Computed values

Task: estimate the N12-SX result for Sn7STe6 in #12 (at the lattice parameters of Pb7STe6).
Answer: theoretical E_gap 0.5 eV

Q: What does DD-PBE0 give for α-Mg2C3?
A: The theoretical E_gap is 2.7 eV.